{"formula": "indium monosulfide", "sg": "C2/m", "xc": "PBE+D3(BJ)", "harmonic mean of the directional hole effective masses [m_e]": 0.311}
{"formula": "InGaS2", "case": "isolated sheet, +1% uniaxial strain along the shortest lattice vector, other dimensions fixed", "xc": "GLLB-SC", "harmonic mean of the directional hole effective masses [m_e]": 3.632}
{"formula": "marcasite FeS2", "sg": "Pnnm", "case": "-2% biaxial strain in the (001) plane", "xc": "r2SCAN", "harmonic mean of the directional hole effective masses [m_e]": 0.778, "strain energy per atom [meV/atom]": 13.57, "mean biaxial stress (tension positive) [GPa]": -8.164}
{"formula": "La2BiAl3O9", "sg": "P-3m1", "xc": "r2SCAN+rVV10", "remark": "doubtful", "harmonic mean of the directional hole effective masses [m_e]": 1.329}
{"formula": "hafnium titanate", "sg": "I-4m2", "case": "-2.4% (001) biaxial strain", "xc": "PBEsol", "harmonic mean of the directional hole effective masses [m_e]": 3.323, "strain energy per atom [meV/atom]": 13.08, "mean biaxial stress (tension positive) [GPa]": -6.693}
{"formula": "GaB4P5", "sg": "Cm", "xc": "GFN1-xTB (tight binding)", "harmonic mean of the directional hole effective masses [m_e]": 0.247}
{"formula": "wurtzite aluminum antimonide", "sg": "P63mc", "case": "+0.75% (0001) biaxial strain", "xc": "PBE+D3", "harmonic mean of the directional hole effective masses [m_e]": 0.223, "observed": "unstrained AlSb (F-43m): hole mass = 0.4 m_e (mean value)"}
{"formula": "InAl4BN6", "sg": "P3m1", "xc": "PBE", "harmonic mean of the directional hole effective masses [m_e]": 0.759}
{"formula": "CdHg3Cl8", "sg": "P-42m", "xc": "PBE+D3(BJ)", "harmonic mean of the directional hole effective masses [m_e]": 0.866}
{"formula": "Zn3SSe2", "sg": "P3m1", "case": "+0.5% strain applied along the [1-100] axis", "xc": "LDA", "harmonic mean of the directional hole effective masses [m_e]": 0.246, "strain energy per atom [meV/atom]": 0.147, "uniaxial stress (tension positive) [GPa]": 0.455}
{"formula": "CuAlCl2Br2", "sg": "Cm", "case": "+1% strain applied along the [010] axis", "xc": "PBE+D3(BJ)", "remark": "doubtful", "harmonic mean of the directional hole effective masses [m_e]": 2.913}
{"formula": "InAl3P2As2", "sg": "R3m", "case": "2 GPa", "xc": "PBE+D3", "harmonic mean of the directional hole effective masses [m_e]": 0.280}
{"formula": "GaAlBN3", "sg": "Cm", "xc": "r2SCAN+D3(BJ)", "harmonic mean of the directional hole effective masses [m_e]": 0.852}
{"formula": "Li2TaSbO6", "sg": "R3", "xc": "AM05", "harmonic mean of the directional hole effective masses [m_e]": 1.910}
{"formula": "CsCl-type thallium chloride", "xc": "LDA", "harmonic mean of the directional hole effective masses [m_e]": 0.289, "observed": "hole mass = 0.98 m_e (CsCl structure, along perpendicular, polaron mass, X point)"}
{"formula": "SrPbZr2O6", "sg": "I4mm", "case": "at the lattice parameters of SrPbTi2O6", "xc": "PBE", "remark": "doubtful", "harmonic mean of the directional hole effective masses [m_e]": 0.796}